DFT results

Mg2Ta2O7 in P-1, (100) surface, ending in Mg over O; r2SCAN; computed surface band gap: 4.48 eV